Computed values

compound	case	method	shortest N_ads–Zr_surf bond distance [Å]	minimum H-bond length, adsorbate N-H···O (H···acceptor distance) [Å]	largest adsorption-induced change in N-H bond length [Å]	largest adsorption-induced change in C-N bond length [Å]
EtNH2 adsorbed on bare monoclinic ZrO2(-111)	intact molecule, surface coverage 0.75 nm^-2	r²SCAN+rVV10	2.38	1.93	0.021	0.013